Calculated properties

compound & space group & method & result \\
\hline
yttrium(III) selenide & Pnma, No. 62 & r²SCAN+rVV10 & calculated E$_g$^dir 0.70 eV \\
BiB2Se4 & P4/nnc & HSE06 & calculated E$_g$^dir 2.72 eV; calculated E$_g$^SOC 1.73 eV \\
GaAlCr2O6 & R3 & HSE06 & calculated E$_g$^dir 4.62 eV; mass density 5.26 g cm⁻³; formation energy with respect to competing phases 26 meV atom⁻¹ \\
Li2SiTeS2 & Cmc21 & HSE06 & calculated E$_g$^dir 3.30 eV; calculated E$_g$^SOC 3.23 eV \\
N$_6$O$_4$Si$_9$ & P2$_1$, No. 4 & HSE06 & calculated E$_g$^dir 2.73 eV \\
KLi$_3$O$_4$Ti & P$\bar{1}$, No. 2 & r²SCAN+rVV10 & calculated E$_g$^dir 5.29 eV \\
AgAl$_2$LiO$_{12}$Si$_3$Ti & P2$_1$, No. 4 & HSE06 & calculated E$_g$^dir 5.36 eV \\
ordered In$_{0.5}$Ga$_{0.5}$Se & P6$_3$mc, No. 186 & HSE06 & calculated E$_g$^dir 1.31 eV; calculated E$_g$^SOC 1.28 eV \\